DFT results

Crystal & System & Functional & Theoretical min. direct gap [eV] & observed \\
\hline
orthorhombic perovskite BaTiO3 & -4.5% biaxial strain parallel to (010), zero out-of-plane strain & HSEsol & 3.835 & unstrained BaTiO3 (tetragonal, P4mm): smallest direct gap = 3.05 eV (single crystal, 298 K, from k^2 extrapolation, optical absorption edge) \\